At the r2SCAN meta-GGA level, InGaHfF6 in #5 shows a Ga 4p electron count per atom (filled states) of 0.5, an occupied Ga 4p band centre relative to the VBM of -3.63 eV, a Hf 5d electron count per atom (filled states) of 1.5, an occupied Hf 5d band centre relative to the VBM of -5.11 eV, a F 2p electron count per atom (filled states) of 5.6 and an occupied F 2p band centre relative to the VBM of -4.15 eV.

At the r2SCAN meta-GGA level, Ti2Ta3W in #2 shows a Ti 3d electron count per atom (filled states) of 2.8, a normalized first moment of the occupied Ti 3d projected density of states about E_F of -1.42 eV, a Ta 5d electron count per atom (filled states) of 4.1, a normalized first moment of the occupied Ta 5d projected density of states about E_F of -1.77 eV, a W 5d electron count per atom (filled states) of 5.2 and a normalized first moment of the occupied W 5d projected density of states about E_F of -1.90 eV.

At the r2SCAN meta-GGA level, pavonite (AgBi3S5) shows an Ag 4d electron count per atom (filled states) of 9.8, an occupied Ag 4d band centre relative to the VBM of -3.20 eV, a Bi 6s electron count per atom (filled states) of 2.0, an occupied Bi 6s band centre relative to the VBM of -10.55 eV, a Bi 6p electron count per atom (filled states) of 2.2 and a S 3p electron count per atom (filled states) of 4.7.

At the r2SCAN meta-GGA level, Mg6In2Sn in #136 shows an In 5s electron count per atom (filled states) of 1.6, a normalized first moment of the occupied In 5s projected density of states about E_F of -5.51 eV, an In 5p electron count per atom (filled states) of 3.2, a normalized first moment of the occupied In 5p projected density of states about E_F of -2.75 eV, a Sn 5s electron count per atom (filled states) of 1.7 and a normalized first moment of the occupied Sn 5s projected density of states about E_F of -7.13 eV.

At the r2SCAN meta-GGA level, Au3InSn in #59 shows a Sn 5s electron count per atom (filled states) of 1.7, a normalized first moment of the occupied Sn 5s projected density of states about E_F of -7.06 eV, a Sn 5p electron count per atom (filled states) of 2.6 and a normalized first moment of the occupied Sn 5p projected density of states about E_F of -3.59 eV.

At the r2SCAN+rVV10 level, K3Na2TlCl6 in C2/m shows a K 3p electron count per atom (filled states) of 6.0, an occupied K 3p band centre relative to the VBM of -12.03 eV, a Tl 6s electron count per atom (filled states) of 1.9, an occupied Tl 6s band centre relative to the VBM of -2.93 eV, a Tl 6p electron count per atom (filled states) of 0.8 and a Cl 3p electron count per atom (filled states) of 5.7.

At the r2SCAN meta-GGA level, MgNi14Ir in #38 shows a Ni 3d electron count per atom (filled states) of 8.8, a normalized first moment of the occupied Ni 3d projected density of states about E_F of -2.23 eV, an Ir 5d electron count per atom (filled states) of 8.2 and a normalized first moment of the occupied Ir 5d projected density of states about E_F of -3.48 eV.

At the r2SCAN meta-GGA level, SmCu2Sn2 in #129 shows a Sm 5d electron count per atom (filled states) of 2.3, a normalized first moment of the occupied Sm 5d projected density of states about E_F of -2.27 eV, a Cu 3d electron count per atom (filled states) of 9.7, a normalized first moment of the occupied Cu 3d projected density of states about E_F of -3.47 eV, a Sn 5s electron count per atom (filled states) of 1.4 and a normalized first moment of the occupied Sn 5s projected density of states about E_F of -7.84 eV.